Simulation summary

(102) C6H6CdN10O2S surface [P-1], N termination above C2H2N | r2SCAN+rVV10 | outer atoms move out from slab middle (N): -1.03 Å
Gd3Ir [Pnma], (010) surface, ending in Gd over GdIr | r²SCAN | outer atoms move out from slab middle (Gd): -0.14 Å
(101) TiLu2O5 surface [Pnma], O termination above Ti, Lu, O, 2 O, O, O, Ti, Lu, LuO and O | r²SCAN | outer atoms move out from slab middle (O): -0.40 Å
Hg2ZnS3 [Cmc21], (010) surface, ending in S over Hg2ZnS2 | r²SCAN | outer atoms move out from slab middle (S): 0.10 Å
(201) cubic Tm2O3 surface, O (out of TmO2) termination above Tm, TmO (out of TmO2) and 2 O | r²SCAN | outer atoms move out from slab middle (O): -0.05 Å
(110) Ru2Y2O7 surface [Fd-3m], half a layer of YRu termination above 2 O | r²SCAN | outer atoms move out from slab middle (Ru): -0.34 Å | outer atoms move out from slab middle (Y): -0.20 Å
La3MnFeS7 [P63], (11-20) surface, ending in La over LaS2 | r²SCAN | outer atoms move out from slab middle (La): -0.41 Å
(001) orthorhombic NiTiSi surface, Ni termination above Si | r²SCAN | outer atoms move out from slab middle (Ni): -0.22 Å
(001) InAs2Se6 surface [C2/c], AsSe termination above Se | r2SCAN+rVV10 | outer atoms move out from slab middle (Se): -0.08 Å | outer atoms move out from slab middle (As): -0.71 Å
(010) Ba3BAsS7 surface [Pnma], half a layer of S termination above half a layer of S and Ba3BAsS3 | r2SCAN+rVV10 | outer atoms move out from slab middle (S): -0.09 Å
(101) Al5Co4Mn surface [P4/mmm], CoAl termination above CoAl and MnAl | r²SCAN | outer atoms move out from slab middle (Al): 0.06 Å | outer atoms move out from slab middle (Co): 0.02 Å
(011) FeSrP2O7 surface [P2_1/c], Sr termination above half a layer of O, Fe and O | r2SCAN+U | outer atoms move out from slab middle (Sr): -0.45 Å
(110) ordered Mg0.5Cd0.5Te surface [Pmc2_1], MgCdTe2 termination above MgCdTe2 | r2SCAN+rVV10 | outer atoms move out from slab middle (Te): 0.23 Å | outer atoms move out from slab middle (Mg): -0.66 Å | outer atoms move out from slab middle (Cd): -0.70 Å
(100) RuAuTe4 surface [P2/m], Te termination above Te and AuRu | r2SCAN+rVV10 | outer atoms move out from slab middle (Te): 0.14 Å
(100) AgYBaSe3 surface [P2_1/m], Ag termination above Se | r2SCAN+rVV10 | outer atoms move out from slab middle (Ag): -0.10 Å
CaMoO4 [I41/amd], (101) surface, ending in Ca over 2 O | r²SCAN | outer atoms move out from slab middle (Ca): -0.36 Å
NbNi3 [Pmmn], (100) surface, ending in NbNi3 over NbNi3 | r²SCAN | outer atoms move out from slab middle (Nb): -0.07 Å | outer atoms move out from slab middle (Ni): -0.05 Å
(100) half-Heusler ZnNiSb surface, half a layer of Ni termination above ZnSb | r²SCAN | outer atoms move out from slab middle (Ni): -0.37 Å
(110) C8H16Mn3N6O16 surface [P-1], half a layer of H termination above half a layer of H and OH | r2SCAN+U+rVV10 | outer atoms move out from slab middle (H): -0.80 Å
(114) In4MgSc3 surface [I4/mmm], In4MgSc3 termination above In4MgSc3 | r²SCAN | outer atoms move out from slab middle (In): 0.10 Å | outer atoms move out from slab middle (Mg): 0.14 Å
(100) TiUBaO6 surface [P2_1/c], Ba termination above O | r²SCAN | outer atoms move out from slab middle (Ba): -0.41 Å
(100) LaBaO surface [P4/nmm], LaBaO termination above LaBaO | r2SCAN+rVV10 | outer atoms move out from slab middle (Ba): 0.03 Å | outer atoms move out from slab middle (La): -0.16 Å | outer atoms move out from slab middle (O): -0.17 Å
(110) sulvanite VCu3S4 surface [P-43m], half a layer of Cu termination above S | r²SCAN | outer atoms move out from slab middle (Cu): -0.30 Å
(10-11) Al3Ga2Ba3 surface [P6_3/mmc], half a layer of Ba termination above Ba and Al | r²SCAN | outer atoms move out from slab middle (Ba): -0.35 Å
(001) Pd2Mn surface [Pnma], Pd termination above Mn | r²SCAN | outer atoms move out from slab middle (Pd): -0.10 Å
(001) Cu4Bi5S10 surface [C2/m], S termination above Cu | r²SCAN | outer atoms move out from slab middle (S): -0.20 Å
(100) CuAu-I-type PdMn surface, half a layer of Mn termination above Pd | r²SCAN | outer atoms move out from slab middle (Mn): -0.10 Å
LaIr2Ga2 [I4/mmm], (101) surface, ending in half a plane of La over Ir | r²SCAN | outer atoms move out from slab middle (La): -0.27 Å
(0001) jeremejevite Al6B5O15F3 surface, BO3 termination above 3 Al | r²SCAN | outer atoms move out from slab middle (O): 0.70 Å | outer atoms move out from slab middle (B): 0.70 Å
(010) ScBiO4 surface [P2/c], 2 O termination above Bi | r²SCAN | outer atoms move out from slab middle (O): 0.03 Å
YMoO4 [C2/c], (11-1) surface, ending in half a plane of O over Mo | r2SCAN+U | outer atoms move out from slab middle (O): 0.62 Å
(010) Cs2Mn(SO4)2·6H2O surface [P2_1/c], O termination above OH | r2SCAN+U | outer atoms move out from slab middle (O): -0.03 Å